First-principles data

indium at the Mo(110)//bcc Ta(110) coincidence interphase boundary, minimum-energy site, one solute / 0.63 nm², 9:8 surface supercell match, θ = 19.5°, Ta strains 1.1% and 1.1% | r2SCAN (remark: an idealized interface, with no sites tried inside the Ta; an atom of the conductor has entered the other material) | smallest In-Mo spacing around the In solute: 2.78 Å | smallest In-Ta spacing around the In solute: 2.91 Å | net atomic charge of the In solute (Bader): -0.13 e | In solute Voronoi volume: 16.7 Å³